First-principles data

| Crystal | Space group | Case | Method | Result | experiment |
|---|---|---|---|---|---|
| HfMoC$_{2}$ | R$\bar{3}$m | on the lattice of TiMoC2 | PBE | density of electronic states g(E) within roughly 0.2 eV on either side of the Fermi level 0.286 states/eV per atom; Fermi-surface average of v$_{F}$ 5.535 10⁵ m/s | - |
| TaSi$_{3}$C$_{4}$ | P3m1 | - | vdW-DF2 | density of electronic states g(E) within roughly 0.2 eV on either side of the Fermi level 0.309 states/eV per atom | - |
| fcc aluminum | - | - | r2SCAN | density of electronic states g(E) within roughly 0.2 eV on either side of the Fermi level 0.363 states/eV per atom; Fermi-surface average of v$_{F}$ 15.24 10⁵ m/s; Hill-averaged Young's modulus 120.2 GPa | Young's modulus 68.9 GPa (fcc) |
| InTlBi$_{2}$ | P3m1 | at 6 GPa | PBEsol | density of electronic states g(E) within roughly 0.2 eV on either side of the Fermi level 0.095 states/eV per atom | - |